1. Y3FeAl3Sn2 [P-62m], (10-10) surface, 18.6 Å film: mBEEF computed E_gap 0.00 eV
2. SrSnS2 [P2_1/m, monoclinic], (010) face, 10.4 Å thick film: HSE computed E_gap 1.03 eV
3. MnHfAs2O8 [I-4m2], neutral Mn-on-As antisite (site 2 of 2), 36-atom cell, from the pure elements: GGA-PBEsol (remark: not the ground state) formation energy -0.44 eV
4. MgZn3Se3Te [P3m1], (11-20) surface, 8.2 Å film: r²SCAN surface formation energy 0.34 J m⁻²
5. W2IrRh [P4/mmm, tetragonal], (110) face, 7.7 Å thick film: SG4 (remark: doubtful: it includes the strain energy of another functional's geometry) surface formation energy 3.74 J m⁻²
6. Rb2MgZn2Se4 [C2/m, monoclinic], (010) face, 8.0 Å thick film: HISS computed E_gap 2.64 eV
7. TiVS3 [P21/m], Sb substituting for S (4-fold site), 1 in 18: r²SCAN average DOS within approximately ±0.4 eV of the Fermi level 0.627 states/eV per atom
8. LaCoSnN [P4/nmm, tetragonal]: SOGGA net spin moment 0.10 μB/atom
9. WMn2Al [Fm-3m, cubic], (110) face, 8.3 Å thick film: r²SCAN net spin moment 0.75 μB/atom
10. BaPd5 [P6/mmm, hexagonal], strontium substituting for barium, 1 in every 6 substituted: v2-sregTM average DOS within approximately ±0.4 eV of the Fermi level 0.867 states/eV per atom
11. Au5Cu4Ge [P4/mmm, tetragonal]: PET-OMat-S (machine-learned potential) formation energy per atom -0.03 eV atom⁻¹
12. Ti4GaGe7 [C2], neutral Ge vacancy (site 2 of 5), 48-atom cell: HISS average DOS within approximately ±0.4 eV of the Fermi level 0.296 states/eV per atom
13. CaAgSb [Pnma, orthorhombic], (010) face, 9.1 Å thick film: LDA computed direct band gap 0.323 eV
14. Cu2HfS2Se [C2/m, monoclinic], (001) face, 6.6 Å thick film: SevenNet-0 (machine-learned potential) surface formation energy 0.31 J m⁻²
15. NaF3 [R-3m], (11-20) surface, 5.6 Å film: HSE12 computed direct band gap 4.691 eV
16. WRh2 [Pnma, orthorhombic], (010) face, 6.5 Å thick film: SOGGA average DOS within approximately ±0.2 eV of the Fermi level 1.054 states/eV per atom
17. MgZr4N5 [I4/m, tetragonal], neutral zirconium vacancy, pure-element reservoirs, 30-atom supercell: PET-OMat-S (machine-learned potential) formation energy 3.62 eV
18. MgCdS2 [Cm]: HSE average electron effective mass 0.23 m0
19. La7Bi3N2 [Cmmm, orthorhombic], (010) face, 12.7 Å thick film: HISS (remark: doubtful: it includes the strain energy of another functional's geometry) surface formation energy 0.21 J m⁻²
20. La3Al5SnO14 [P321, trigonal]: evGW0@r2SCAN computed E_gap 6.68 eV
21. Sr2Ag [I4/mcm, tetragonal], (101) face, 15.8 Å thick film: GGA-PBEsol (remark: doubtful) average DOS within approximately ±0.2 eV of the Fermi level 0.771 states/eV per atom
22. Ba2Mg6Si2Ge [Amm2, orthorhombic]: GGA-PBEsol volume 25.3 A^3/atom
23. BaMgPF [P4/nmm, tetragonal]: PET-MAD-S 1.6 (machine-learned potential) volume 22.1 A^3/atom
24. trilead tetraoxide [P4_2/mbc, tetragonal], chromium substituting for lead (6-fold site), 1 in every 12 substituted: GGA-PBEsol total spin magnetic moment of the cell 2 μ_B, largest atomic spin magnetic moment 1.670 μ_B
25. Nb2RuCo3 [P6_3/mmc, hexagonal]: GGA-PBEsol average DOS within approximately ±0.4 eV of the Fermi level 1.286 states/eV per atom, spin polarization around the Fermi energy -3.53 %, VRH shear modulus G 101.3 GPa, Young's modulus (Voigt–Reuss–Hill average) 269.3 GPa, single-crystal elastic constant C11 430.5 GPa, single-crystal elastic constant C12 188.3 GPa
26. Au5SiSb [P4/mmm, tetragonal], platinum substituting for gold (12-fold site), 1 in every 20 substituted: HSE average DOS within approximately ±0.4 eV of the Fermi level 0.237 states/eV per atom
27. Cu3Au-type CrPt3, (111) face, 6.7 Å thick film: GGA-PBEsol surface formation energy 2.15 J m⁻²
28. Pt3Bi4Te2 [P31m, trigonal], (10-10) face, 12.2 Å thick film: HSE work function Φ 4.76 eV
29. In7GaP2As6 [Pmm2, orthorhombic], neutral gallium-on-arsenic antisite (site 2 of 4), periodic cell with 32 atoms: r²SCAN average nearest-neighbor outward relaxation at the defect site 0.005 Å, max. displacement of host atoms 0.037 Å
30. Mg4Zn3 [R-3, rhombohedral], neutral boron interstitial, in the zinc-rich limit, using a cell of 28 atoms: r²SCAN (remark: doubtful) formation energy 1.70 eV
31. Zn7Al [C2/m, monoclinic], neutral zinc vacancy (next to 12 Zn), periodic cell with 32 atoms: MS-PBEl average DOS within approximately ±0.4 eV of the Fermi level 0.318 states/eV per atom
32. In3GaAl3P7 [Cm, monoclinic], neutral indium vacancy (site 3 of 3), periodic cell with 42 atoms: HSE computed max. energy gap near EF 1.128 eV, computed electronic gap between occupied and empty levels 0.000 eV